DFT results

r2SCAN+rVV10 predicts that the reaction Al* + 3 F* + HCl(g) → Al vacancy + AlF2Cl(g) + HF(g) at a top Al atom (originally bonded to 5 F) on fivefold-coordinated site on the α-AlF3 (01-12) surface (surface unit cell of 1.92 nm²) (remark: this method missed its lab check on which materials etch) has a ΔE_overall per atom removed of 5.91 eV.

rev-vdW-DF2//r2SCAN+rVV10 predicts that the reaction Al* + 3 F* + 3 SiH4(g) → Al vacancy + AlH3(g) + 3 SiH3F(g) at a top Al atom (originally bonded to 3 O and 3 F) on fluorinated α-Al2O3(0001), θ(F) = 15.3 nm⁻² (surface unit cell of 1.37 nm²) (remark: r2SCAN+rVV10 missed its lab check on which materials etch) has a ΔE_overall per atom removed of 5.81 eV.

HSE06-D3(BJ)//r2SCAN+rVV10 gives the reaction In* + 3 F* + 3 Sn(acac)2(g) → In vacancy + In(acac)3(g) + 3 SnF(acac)(g) at a top In atom (originally bonded to 6 F) on (01-12) InF3 surface (surface unit cell of 1.17 nm²) (remark: r2SCAN+rVV10 missed its lab check on which materials etch) a ΔE_overall per atom removed of 2.57 eV.

r2SCAN+rVV10 gives the reaction Zr* + 4 F* + 2 H(Me2amd)(g) → Zr vacancy + ZrF2(Me2amd)2(g) + 2 HF(g) (Me2amd = N,N'-dimethylacetamidinate) at a top Zr atom (originally bonded to 6 F) on beta-ZrF4 (100) (surface unit cell of 1.54 nm²) (remark: this method missed its lab check on which materials etch) a ΔE_overall per atom removed of 4.28 eV.

HSE06-D3(BJ)//r2SCAN+rVV10 gives the etch reaction LaF3(s) + Hacac(g) → LaF2(acac)(g) + HF(g) of periodic bulk crystal of LaF3 [P-3c1] (remark: only r2SCAN+rVV10 has a lab check's verdict) a ΔE_overall per atom removed of 3.92 eV.

rev-vdW-DF2//r2SCAN+rVV10 gives the etch reaction ZnO(s) + 2 HCl(g) + 2 PMe3(g) → ZnCl2(PMe3)2(g) + H2O(g) of bulk ZnO [P63mc] (remark: only r2SCAN+rVV10 has a lab check's verdict) a ΔE_overall per atom removed of -2.03 eV.

rev-vdW-DF2//r2SCAN+rVV10 gives the reaction Zn* + 2 Cl* + Hacac(g) → Zn vacancy + ZnCl(acac)(g) + HCl(g) at a top Zn atom (originally bonded to 4 Cl) on δ-ZnCl2(100) (1.82 nm² cell) (remark: r2SCAN+rVV10 missed its lab check on which materials etch) a ΔE_overall per atom removed of 2.40 eV.

r2SCAN+rVV10 gives the etch reaction 1/2 Sc2O3(s) + 3 Hacac(g) → Sc(acac)3(g) + 1.5 H2O(g) of periodic bulk crystal of Sc2O3 [Ia-3] a ΔE_overall per atom removed of -0.13 eV.

r2SCAN+rVV10 predicts that the reaction Co* + 2 Cl* + HI(g) → Co vacancy + CoClI(g) + HCl(g) at a top Co atom (originally bonded to 5 Cl) on (10-14) CoCl2 surface (surface unit cell of 1.49 nm²) (remark: this method missed its lab check on which materials etch) has a ΔE_overall per atom removed of 2.66 eV.

HSE06-D3(BJ)//r2SCAN+rVV10 gives the reaction Mg* + 2 Cl* + 2 iPrOH(g) → Mg vacancy + Mg(OiPr)2(g) + 2 HCl(g) at a top Mg atom (originally bonded to 5 Cl) on (10-14) MgCl2 surface (surface unit cell of 1.56 nm²) (remark: r2SCAN+rVV10 missed its lab check on which materials etch) a ΔE_overall per atom removed of 5.27 eV.

HSE06-D3(BJ)//r2SCAN+rVV10 gives the reaction Hf* + 4 F* + CH3COOH(g) → Hf vacancy + HfF3(CH3COO)(g) + HF(g) at a top Hf atom (originally bonded to 6 F) on HfF4(100) (1.52 nm² cell) (remark: r2SCAN+rVV10 missed its lab check on which materials etch) a ΔE_overall per atom removed of 3.29 eV.

HSE06-D3(BJ)//r2SCAN+rVV10 predicts that the etch reaction MgF2(s) + HNMe2(g) → MgF(NMe2)(g) + HF(g) of periodic bulk crystal of MgF2 [P42/mnm] (remark: only r2SCAN+rVV10 has a lab check's verdict) has a ΔE_overall per atom removed of 5.61 eV.